{"compound": "silicon", "system": "Te substitutional (Te_Si), charge +1, spin 1/2, about Td symmetry, nucleus: Te with 4 Si at 2.64 to 2.65 Å, part of the defect, 2.64 Å from the atom with the most spin", "method": "DD-PBE0 on HSE06 geometries", "remark": "probably depends on the cell's size; sensitive to the k-mesh; the isotropic part lacks core polarization", "isotropic ¹²⁵Te hyperfine coupling a [MHz]": -3373, "axial ¹²⁵Te hyperfine coupling b (A∥ = a + 2b) [MHz]": 0.00}